We ran r2SCAN on an unrelaxed geometry taken from a crystal on gaseous Mo(C12H10N3)2(NtBu)2 (C12H10N3 has SMILES c1ccc(N=N[N-]c2ccccc2)cc1) (from the crystal structure (P21/c, Z = 4, primitive cell)) and found that its ΔE(S = 0 → S = 1) is 193 kJ/mol.
When gaseous W(C5H4tBu)2Cl2 (from the crystal with space group P21, hypothetical packing copied from the Mo analogue) is calculated with r2SCAN on geometries relaxed in each spin, the ΔE(S = 0 → S = 1) is 82 kJ/mol.